crystal, symmetry, system, functional, calculated height of the onset of absorption above the band gap [eV], spread of the onset of absorption between polarisations [eV], absorption coefficient at 589 nm [per μm], limiting solar efficiency of a film 500 nm thick [%], refractive index at 589 nm, birefringence at 589 nm
orthorhombic RbAuS, Cmcm, "gap: HSE06, wavelength: 589, thickness: 500", "an independent-particle absorption spectrum (r2SCAN, shifted to HSE06's gap)", 0.56, 0.32, 0.00, 1.8, 2.25, 0.449